DFT results

Ir3Si in I4/mcm was studied in r²SCAN, where its crystallographic density D<sub>x</sub> equals 18.32 g/cc, its energy relative to competing phases equals 28 meV/atom, its E<sub>coh</sub> equals 6.88 eV/atom and its D(E<sub>F</sub>) equals 0.58 per eV per atom. Experimentally, it has a density of 18.52 g/cm³ (SeTl type).